Calculated properties

Be3SiP2Se2 in P-4m2, temperature: 600, grain: 20 / DFT (r2SCAN) / lattice thermal conductivity along c at 600 K by the Boltzmann equation in r2SCAN 18.29 W/(m K)